DFT results

With r2SCAN+SOC, we obtain for the trigonal SnIn2Rh2(10-10) surface (space group P-3m1, trigonal) (3.8 Å film) (remark: doubtful: it includes the strain energy of another functional's geometry) a surface energy per unit area of 1.4 J/m^2.

Calculations on the tetragonal V7Si(100) surface (space group I4/mmm, tetragonal) (8.4 Å film) with r2SCAN yield a surface energy per unit area of 2.6 J/m^2.